Simulation summary

a Cu2HgSiSe4(101) slab (space group I-42m) (a half layer of Hg termination above Se, from the bulk band edges) was studied in HSE06 hybrid DFT, where its ionization potential equals 5.31 eV. Within r2SCAN+rVV10 with HSE06 band edges, V_S in Rb6InP3S14 (space group C2/c) (site (0.04, 0.48, 0.13), multiplicity 8, Wyckoff letter f) (remark: From another starting structure this defect rearranged the whole cell, so a lower form exists, its energies are upper limits, and its levels may be wrong) is found to have a transition level above valence band (0/-1) of 2.58 eV, a transition level below conduction band (0/-1) of 0.48 eV, a transition level above valence band (-1/-2) of 2.61 eV and a transition level below conduction band (-1/-2) of 0.45 eV. Ga on As's site next to In on Ga's site in zinc-blende GaAs (space group F-43m) was studied in r2SCAN meta-GGA, where its lowest energy found relative to the nearest pair (charge -2, 4.7 Å apart) equals -0.16 eV. Within HSE06 hybrid DFT, Zn_Ta in tri-alpha-PbO2-type zinc tantalate (Wyck. 4c, x/a = 0, y/b = 0.78, z/c = 0.25) is found to have a transition level above valence band (-2/-3) of 0.86 eV and a transition level below conduction band (-2/-3) of 3.79 eV. Within HSE06 hybrid DFT, V_O in RbGaCr2O8 (space group C2/m) (remark: further charges may be stable) is found to have a transition level above valence band (+2/+1) of 1.81 eV, a transition level below conduction band (+2/+1) of 1.95 eV, a transition level above valence band (+1/0) of 3.70 eV and a transition level below conduction band (+1/0) of 0.07 eV. Within r2SCAN+rVV10 with HSE06 band edges, Cr_Li in LiCaYBr6 (space group P-31c) (at the defect's most favorable μ limit) is found to have a formation energy with Fermi level in mid gap of 0.42 eV. a kappa-phase Zr9Mo4B(0001) slab (Mo termination above 3 Zr and, on the other side, 3 Zr termination above Zr3Mo3B) was studied in r2SCAN meta-GGA, where its mean surface energy equals 2.30 J/m² and its mean tensile surface stress averaged over directions equals 2.4 N/m. Cr on In's site in In2(CN2)3 (space group R-3c) was studied in r2SCAN with HSE06 band edges (remark: further charges may be stable), where its emission width at 300 K (electron capture at charge +1) equals 0.52 eV. Within r2SCAN+rVV10, a Tm(OH)2Cl(10-1) slab (space group P21/m) (O termination above H, from the bulk band edges) (remark: 4f levels left out) is found to have an electron affinity of 1.44 eV. Within r2SCAN with HSE06 band edges, O_i in tetragonal lead(II) tellurite (remark: further charges may be stable) is found to have an emission width at 300 K (hole capture at charge -2) of 0.61 eV. Cl_O in CaGa2O4 (monocalcium gallate) (space group P21/c) (4e site, x = 0.03, y = 0.53, z = 0.82, in the growth limit that most favours the defect) was studied in r2SCAN with HSE06 band edges, where its formation energy with Fermi level at valence band top (charge +1) equals -1.69 eV and its formation energy with Fermi level at valence band top (charge -1) equals 7.17 eV. Y6C2O (space group C2/m) was studied in r2SCAN+rVV10, where its exfoliation energy equals 123.3 meV/Å², its exfoliation energy equals 451 meV/atom, its exfoliation energy from a better stacking equals 124.1 meV/Å², its layer states at Fermi level equals 0.45 per eV per atom and its layer work function equals 3.73 eV. Within r2SCAN meta-GGA, the (101) facet of BiCuOSe (bismuth copper selenium oxide) (space group P4/nmm) (Bi termination above CuO, from the bulk band edges) is found to have an ionization potential of 3.80 eV. Within r2SCAN+rVV10, a configurationally random alloy of Bi1.8Sb0.2Te3 (space group R-3m) is found to have a mixing energy of 0.5 meV/atom, an interaction parameter of 0.013 eV per shared site, a density of 7.48 g/cm³ and a volume above Vegard's law of -0.1 %. a Mn3ZnC(111) slab (space group Pm-3m) (a half layer of C termination above Mn3Zn) was studied in r2SCAN meta-GGA, where its surface energy equals 2.01 J/m². Within r2SCAN+rVV10, Pb2TeBr2 (space group P-3m1) is found to have a layer thickness between outermost nuclei of 7.12 Å, a layer strain when freed of -0.9 %, a layer spacing in the crystal of 9.79 Å and a shortest contact between layers of 3.83 Å. Within r2SCAN meta-GGA, a BaDy2PdO5(100) slab (space group P4/mbm) (Dy termination above 2 O, from the bulk band edges) (remark: 4f levels left out) is found to have an electron affinity of 0.61 eV. Within r2SCAN meta-GGA, a CoSF(001) slab (space group P2/m) (a half layer of F termination above a half layer of Co, a half layer of F and S) is found to have a moment within spheres of topmost atoms (Co) of 2.51 μB. Cl_S in RbKS (space group Pnma) was studied in HSE06 hybrid DFT, where its transition level above valence band (+1/0) equals 3.33 eV and its transition level below conduction band (+1/0) equals 0.07 eV. Within r2SCAN meta-GGA, a Zr8N7(100) slab (space group C2/m) (a half layer of N termination above 4 Zr) is found to have a surface energy of 2.54 J/m². The gadolinium–silicon anti-site defect pair in Gd2Si2O7 (gadolinium disilicate) (space group P21/c) (charge: 0) was studied in r2SCAN meta-GGA (remark: ends as another defect, in which an exchanged atom lies far from the site that it was given), where its energy to exchange two nearby atoms equals 4.79 eV. V_Ag in chalcopyrite silver thioaluminate (space group I-42d) (at the defect's most favorable μ limit) was studied in r2SCAN with HSE06 band edges (remark: further charges may be stable), where its formation energy with Fermi level in mid gap equals -0.10 eV. Cr2ZrO8 (space group P-3m1) was studied in HSE06 hybrid DFT, where its theoretical layer band gap equals 3.47 eV. Zn(AsF6)2 (zinc hexafluoroarsenate) (space group P-1) was studied in r2SCAN+rVV10, where its layer thickness between outermost nuclei equals 6.85 Å, its layer spacing in the crystal equals 7.94 Å and its shortest contact between layers equals 2.83 Å. Within r2SCAN+rVV10 with HSE06 band edges, F on O's site in CsOH·3H2O (space group P21/c) (site 4e at 0.3 0.53 0.11) is found to have a transition level above valence band (+1/-1) of 4.62 eV and a transition level below conduction band (+1/-1) of 1.89 eV. Within r2SCAN with HSE06 band edges, P_S in CuScS2 (space group P3m1) (1c position, (x, y, z) = (2/3, 1/3, 0.14)) is found to have a unpaired electrons (charge 0) of 1 and a unpaired electrons (charge -1) of 0.00. Within r2SCAN meta-GGA, C on O's site next to Ti on Hf's site in monoclinic HfO2 (space group P21/c) is found to have a metastable transition level above valence band (-1/-2) of 2.25 eV. Within RPA+ on r2SCAN's orbitals, interstitial Zr (Zr_i) diffusion in GaSb (gallium(III) antimonide) (singly positive, unpaired electrons: 3) (remark: If the spin changes on the way, to 1 unpaired electrons, the barrier in r2SCAN could be as low as 1.47 eV) is found to have a migration barrier (in all three dimensions) of 1.94 eV. Within r2SCAN with HSE06 band edges, O on Te's site in LaAgOTe (space group P4/nmm) is found to have a unpaired electrons (charge 0) of 0.00, a unpaired electrons (charge -2) of 0.00, a unpaired electrons (charge -3) of 1 and a unpaired electrons (charge -4) of 0.00. a CuMn(PO4)2(010) slab (space group P21/m) (O termination above O, CuMnP2O4 and 2 O, from the bulk band edges) was studied in r2SCAN meta-GGA, where its electron affinity equals 7.18 eV. Within r2SCAN meta-GGA, a single aluminum impurity atom in Ti3NbN4 (space group Pm-3m) (remark: it replaces Nb) is found to have a heat of solution at saturation of 0.34 eV and a change of volume of -5.2 Å³ per solute atom. Within r2SCAN+rVV10 with HSE06 band edges, Ag_In in AgIn2SbTe2 (space group Cmc21) (remark: further charges may be stable) is found to have a transition level above valence band (-1/-2) of 0.30 eV and a transition level below conduction band (-1/-2) of 0.18 eV.